Simulation summary

ordered Ta0.5Nb0.5N [P3m1] by MACE-MPA-0 (machine-learned potential) → C44 42.00 GPa
FePd [P4/mmm], lattice parameters set to NiFe values by CHGNet 0.3.0 (machine-learned potential) → C44 155.4 GPa, Poisson's ratio from the Hill-averaged bulk and shear moduli 0.419, polycrystalline longitudinal sound velocity 7.039 km/s, isotropic aggregate VS 2.634 km/s, Debye temperature from elastic constants 397.9 K
HgCdMgSe3 [P3m1] by PET-OMat-S (machine-learned potential) → C44 13.20 GPa, Poisson's ratio from the Hill-averaged bulk and shear moduli 0.347, polycrystalline longitudinal sound velocity 3.414 km/s, isotropic aggregate VS 1.652 km/s, Debye temperature from elastic constants 179.6 K
GdYSi4 [I-4m2] by MACE-MPA-0 (machine-learned potential) → C44 40.37 GPa, Poisson's ratio from the Hill-averaged bulk and shear moduli 0.321, polycrystalline longitudinal sound velocity 5.147 km/s, isotropic aggregate VS 2.641 km/s, Debye temperature from elastic constants 329.3 K
TiTaO4 [P-42_1m] by PET-OMat-S (machine-learned potential) → C44 93.11 GPa, Poisson's ratio from the Hill-averaged bulk and shear moduli 0.308
Zn3Cd3S5Se [P3m1] by MACE-MPA-0 (machine-learned potential) → C44 15.55 GPa, Poisson's ratio from the Hill-averaged bulk and shear moduli 0.340, polycrystalline longitudinal sound velocity 4.266 km/s, isotropic aggregate VS 2.099 km/s, Debye temperature from elastic constants 244.0 K
Sb2Te3 [R-3m] by PBE+D3(BJ) → C44 37.19 GPa
1T-HfSe2 by PET-MAD-S 1.6+D3(BJ) (machine-learned potential) → C44 14.58 GPa, Poisson's ratio from the Hill-averaged bulk and shear moduli 0.221